| formula | space group | method | Δn(ω→0) in the IPA | zero-frequency IPA refractive index n(0) |
|---|---|---|---|---|
| cadmium metagermanate | C2/c | r²SCAN with independent particles and HSE06's gap, at long wavelengths | 0.040 | 1.85 |
| Sr3Cr2O7 | I4/mmm | r²SCAN+U with independent particles and r²SCAN+U's gap, at long wavelengths | 0.464 | 2.67 |